Simulation summary

* O vacancy with added F near the interface of amorphous Al2O3 on β-Ga2O3(-201), 1.1 Å into the β-Ga2O3 from interface 1: DFT-HSE06 (remark: one site in one model; not checked against measurements) binding energy (positive if bound) relative to interstitial F 4.5 Å into the β-Ga2O3 (Fermi level at the VBM of β-Ga2O3) 1.29 eV, binding energy (positive if bound) relative to interstitial F 4.5 Å into the β-Ga2O3 (Fermi level at mid-gap of β-Ga2O3) 4.99 eV, binding energy (positive if bound) relative to interstitial F 4.5 Å into the β-Ga2O3 (Fermi level at the CBM of β-Ga2O3) 1.36 eV